DFT results

Ag6Se2ClF (R3) by DFT (r2SCAN) => hole effective mass mh* in the (001) plane 2.0 m₀, hole effective mass along the c axis 2.5 m₀
Er2SrSe4 (Pnma) by r2SCAN+rVV10 shifted to the HSE06 gap => n∞ 2.49, ε∞ 6.22, 589 nm refractive index 2.67, optical anisotropy Δn in the long-wavelength limit 0.053, birefringence Δn at 589 nm 0.074, lowest photon energy with direct absorption coefficient α_dir ≥ 1 μm⁻¹ 2.96 eV
VK2Br2F4 (Fmmm) by r2SCAN+U => V magnetic moment 0.78 μB
LaY2Pt4 (Immm) by DFT (r2SCAN) => Pt–Pt nearest-neighbor distance 2.64 angstrom, shortest Y–Pt distance 2.86 angstrom, shortest La–Pt distance 3.18 angstrom